Calculated properties

B2Al4AsSb5 [P3m1] (+6.75% shear strain between [0001] and [1-100]) was studied in PET-OMAD-S (machine-learned potential), where its wavenumber of the lowest-lying optical phonon at the Brillouin zone centre (negative if imaginary) equals 29.34 cm⁻¹. Within PET-MAD-S 1.6 (machine-learned potential), ScAl2Si2 [P-3m1] is found to have an elastic modulus C44 of 61.99 GPa, a Hill-averaged Poisson ratio of 0.280, a polycrystalline longitudinal elastic wave velocity vl of 7.105 km/s, a polycrystalline transverse sound velocity of 3.929 km/s and a Debye temperature derived from elastic moduli of 493.5 K. YAuC2 [Amm2] was studied in SCAN+rVV10, where its average DOS within approximately ±0.2 eV of the Fermi level equals 0.219 states/eV per atom and its mean carrier speed at the Fermi energy equals 5.092 10⁵ m/s. Within r²SCAN, ZnRuAs [P4/nmm] is found to have a ρ0λ along c of 19.09 10⁻¹⁶ Ω m². HfMoTe4 [P2] was studied in SCAN+rVV10, where its mean atomic volume equals 27.6 Å^3/atom. Within r2SCAN+rVV10, SrIn2I4 [C2/m] is found to have an E_form of -1.33 eV atom⁻¹. Within r2SCAN+SOC, Ta2NbRuN4 [Pmm2] is found to have a mean atomic volume of 10.7 Å^3/atom. Na2AlGaTe4 [I-42m] was studied in GGA-PBEsol, where its directional harmonic mean hole mass ⟨1/mh*⟩⁻¹ equals 0.461 m₀, its Hill-averaged shear modulus GH equals 9.82 GPa, its VRH Young's modulus equals 26.12 GPa, its elastic modulus C11 equals 30.79 GPa and its elastic modulus C12 equals 27.16 GPa. Lu3Sb2S [P-3m1] (on the lattice of Sc3Sb2S) was studied in GGA-PBEsol, where its computed band gap equals 0.00 eV. Li2InGaSe4 [I-4] was studied in PET-OMat-S+D3(BJ) (machine-learned potential), where its mean atomic volume equals 24.2 Å^3/atom. Within r2SCAN+rVV10, Sn4Te4SeS [P2/m] is found to have a mean atomic volume of 29.2 Å^3/atom. RbF2 [I4/mmm] was studied in HSE (remark: without LO-TO splitting), where its top zone-centre optical mode equals 430 cm⁻¹. Within rSCAN, BaAuSi [P-6m2] is found to have a computed band gap of 0.00 eV. Within r²SCAN, MgS2 [R-3m] is found to have a mean atomic volume of 20.5 Å^3/atom. ZnO [F-43m] was studied in GGA-PBEsol, where its average κL at 300 K equals 51.65 W m⁻¹ K⁻¹ and its isotopically pure lattice thermal conductivity κ_pure at 300 K, averaged over x, y and z equals 58.08 W m⁻¹ K⁻¹. In the lab, ZnO (wurtzite, P63mc) shows a thermal conductivity of 0.54 W/(cm K) (approximate value). Within optB88-vdW, MgCd3TeS2Se [Pm] is found to have a me* of 0.11 m₀. ScGaAlN3 [I4mm] (-1.6% uniaxial strain along [001]) was studied in LDA, where its computed direct gap Eg,dir equals 0.718 eV. Ir2SnGeTe8 [P-1] was studied in r²SCAN, where its E_form equals -0.21 eV atom⁻¹. GdFe2 [F-43m] was studied in HSE (remark: doubtful; without LO-TO splitting), where its top zone-centre optical mode equals 266 cm⁻¹. Within EAM (force field), MgZr3 [Pmm2] is found to have a bulk modulus B of 104 GPa. Within HSE, Sc2GeS [R-3m] is found to have a bulk modulus B of 84 GPa. TlSiP [R3m] was studied in optB88-vdW (remark: doubtful: it includes the strain energy of another functional's geometry), where its E_form equals 0.24 eV atom⁻¹. CsMgAuSe2 [P2/c] was studied in GGA-PBEsol (remark: doubtful: it relaxed to a cell whose proportions differ from the given one's by over 8%), where its mean atomic volume equals 28.8 Å^3/atom. Within PET-MAD-S 1.6 (machine-learned potential), BaAuIn3 [I4mm] (-1% biaxial strain in the (110) plane) is found to have a wavenumber of the lowest-lying optical phonon at the Brillouin zone centre (negative if imaginary) of 47.64 cm⁻¹. Cd2AgAu5 [I4/mmm] was studied in PET-OMAD-S (machine-learned potential), where its E_form equals -0.13 eV atom⁻¹. Within PET-MAD-S 1.6+D3(BJ) (machine-learned potential), Mg2In2Se5 [P-3m1] is found to have a bulk modulus B of 41 GPa. Ti5Mo [P4/mmm] was studied in PET-MAD-S 1.6 (machine-learned potential), where its mean atomic volume equals 17.1 Å^3/atom. Within DD-r2SCANH+SOC, 3R-WSe2 is found to have a computed direct gap Eg,dir of 1.743 eV. Experiment gives WSe2 (2H, P63/mmc) a smallest direct gap of 1.73 eV. PtAu2Zn [P4mm] was studied in r2SCAN-L (remark: doubtful: it includes the strain energy of another functional's geometry), where its E_form equals -0.21 eV atom⁻¹. La3SbBiAs [C2/c] (at 1.5 GPa) was studied in HSE, where its computed band gap equals 0.00 eV. ZrSnTe4 [P3m1] was studied in r2SCAN+D3(BJ), where its computed band gap equals 0.00 eV. Within WC, TiAl7 [P2/m] is found to have a computed band gap of 0.00 eV.